Simulation summary

According to r2SCAN+rVV10, the reaction O-H* + Hf(MeCp)2Me(OMe) → O-Hf(MeCp)2(OMe)* + CH4 (Hf(MeCp)2Me(OMe) = methoxo(methyl)bis(methylcyclopentadienyl)hafnium) at a full inhibitor layer of butylphosphonic acid (bound by BuPO3H2 + OH* → PC4H10O3* + H2O; 3.3 per nm²), less one molecule per cell, on non-crystalline HfO2 with 6.7 surface OH groups per square nanometer (1.19 nm² supercell) (remark: an unconfirmed saddle; one patch of a glass that a learned potential made) has a reacting H-C distance at the transition state of 1.32 Å, a reacting Hf-O distance at the transition state of 3.68 Å, a reacting O-H distance at the transition state of 1.37 Å and a reacting Hf-C distance at the transition state of 2.37 Å.
According to r2SCAN+rVV10, the reaction Si-H + H2S → Si-SH + H2 of one molecule with one Si-H bond in a-SiN:H with 20 at.% H (Si44N62H26 model) (one site selected as typical, initial bond length 1.48 Å, attacked Si linked to 2 H and 2 N, leaving-group H to 1 Si) (remark: barely checked against measurements; the glass is a bond-switching model; other bonds change too; probably about 0.2 eV too low, to judge by coupled cluster on molecules) has a transition-state energy (relative to the free gas and the empty glass) of 2.03 eV.
At the HSE06 level, an In vacancy defect (Vac_In) in CuAu-type In0.5Ga0.5As (atomically ordered alloy, global-minimum geometry for each charge state q) (remark: it may have changed its form; not checked against measurements) shows a change in formation energy at +2% biaxial strain in the (001) plane (charge -2, Fermi level at the valence band top) of 300 meV.
At the HSE06 level, La4C2Cl5 (Immm) (r2SCAN-relaxed structure, a < b < c) (remark: without dispersion, so weakly bound layers or chains may lie too far apart) shows a ballistic conductance per area (across the (111) plane) of 0.188 ×10¹⁵ S/m².
According to HSE06 on r2SCAN geometries, a Ga atom (neighbours O at 1.86, 1.86, 1.87 and 1.92 Å; H at 1.99 Å; nearest metal Zn at 2.89 Å; 1.99 Å from the defect) at interstitial H (charge 0; as H on metal; nearest metals Zn at 1.7 Å, Ga at 2.0 Å, In at 2.9 Å, In at 3.0 Å and Ga at 3.2 Å) in amorphous In-Ga-Zn oxide (In:Ga:Zn = 2:1:2) (remark: a learned potential made the glass; the structure isn't a minimum in HSE06; this form is never the stable one in HSE06) has a net s spin on the atom (in its PAW sphere) of -0.008 electrons, a net p spin on the atom (in its PAW sphere) of -0.010 electrons and a net d spin on the atom (in its PAW sphere) of 0.007 electrons.
According to r2SCAN-D4/SMD//B3LYP-D4, the aqueous cleavage of the Si-N bond of Si(OH)3-N(SiH3)2 (a cluster model of silicon nitride) by H2SO4 (3 further explicit waters, etchant at 1 mol/L, its parts already together, associative path) (remark: this method missed its lab check; the change with temperature is unreliable; ωB97M-V's Si-N barriers are far below those from measured etch rates) has a log10 of the Eyring rate per bond in s⁻¹ (80 °C, 1 mol/L of preassociated etchant) of 4.4 and a log10 of the Eyring rate per bond in s⁻¹ (160 °C, 1 mol/L of preassociated etchant) of 4.1.
At the LAK on r2SCAN geometries level, an O atom (bonded to 3 In; 3.09 Å from the defect) at interstitial H (charge +1; as a hydroxyl; nearest metals Zn at 2.4 Å, In at 2.6 Å, Ga at 2.6 Å, In at 2.7 Å and In at 2.8 Å) in amorphous In-Ga-Zn oxide (In:Ga:Zn = 10:1:1) (remark: such values missed their lab check; a learned potential made the glass) shows a quadrupole coupling C_Q of ¹⁷O of 3.57 MHz.
According to RPBE, a regular Ga-O bond near the interface of amorphous Al2O3 on β-Ga2O3(-201) (1.8 Å into the β-Ga2O3 from interface 1, total charge 0, reaction: Ga-O + H2 → Ga-H + H-O) (remark: one path at one site in one model; an end point may not be fully relaxed; the reactants have a lower arrangement; not checked against measurements) has an energy of the initial state relative to the neutral site alone and H2 in the gas of 2.65 eV.
According to r2SCAN+rVV10, wurtzite GaN with Zn on 33.3% of the cation sites and Nb on 16.7% of the cation sites (stress-free, one quasi-random Ga24Zn16Nb8N48 cell) has a mean Born effective charge of Ga (perpendicular to c) of 2.81 e, a mean Born effective charge of Ga (along c) of 2.89 e, a mean Born effective charge of Nb (perpendicular to c) of 4.13 e, a mean Born effective charge of Nb (along c) of 4.74 e, a mean Born effective charge of Zn (perpendicular to c) of 1.94 e and a mean Born effective charge of Zn (along c) of 2.12 e.
According to rev-vdW-DF2//r2SCAN+rVV10, the etch step (*O)2SiF2 + HF(g) + H2O(g) → (*O)SiF3 + *OH + H2O(g) (HF breaking the Si-O back bond, with H2O as the proton's relay; once the site has reacted with 1 HF) on amorphous SiO2 with 4.1 OH per nm² (at a site where one Si atom starts bonded to F at 1.57, F at 1.58, O at 1.59, O at 1.61 Å, 1.45 nm² cell) (remark: not checked against measurements; one patch of a glass that a learned potential made; one site of one small amorphous model; the surface is metastable, as it has a lower form) has a co-adsorption energy of both molecules before reaction (negative if bound) of -1.36 eV, a reaction energy (from the separated reactants to the separated products) of -0.59 eV, a reaction energy (from the separated reactants to the adsorbed products, before desorption) of -1.06 eV and a desorption energy of the gaseous product of 0.47 eV.
According to r2SCAN + T-matrix and Boltzmann transport, Nb on Mg's site in MgO (Fm-3m) (neutral, 3 unpaired electrons, 1e20 defects/cm³) (remark: this method missed its lab check; leaves out scattering by the defect's spin or reorientation) has a mean phonon-defect scattering rate from the mass change alone (2 THz) of 1.0 ns⁻¹, a mean phonon-defect scattering rate from the mass change alone (3 THz) of 9.5 ns⁻¹, a mean phonon-defect scattering rate from the mass change alone (4 THz) of 100 ns⁻¹, a mean phonon-defect scattering rate from the mass change alone (6 THz) of 100 ns⁻¹, a mean phonon-defect scattering rate from the mass change alone (8 THz) of 31 ns⁻¹ and a mean phonon-defect scattering rate from the mass change alone (12 THz) of 20 ns⁻¹.
At the LAK on r2SCAN geometries level, an O atom (bonded to 3 In and 1 Zn; 2.94 Å from the defect) at an O vacancy (charge 0; the missing O was bonded to 3 In; nearest metals In at 1.6 Å, In at 2.0 Å, In at 2.3 Å, In at 3.6 Å and In at 3.6 Å) in In-Zn-O in the amorphous phase (In:Zn at. ratio 2:1) (remark: such values missed their lab check; a learned potential made the glass; it may ionize in a larger cell) shows a quadrupole coupling C_Q of ¹⁷O of -2.51 MHz.